First-principles data

We ran ωB97X-D3(BJ) on gaseous Fe(CO)3(N2)⁻ (doublet, anion of: tricarbonyl(dinitrogen)iron) and found that its max. bond angle C-Fe-N is 119 deg.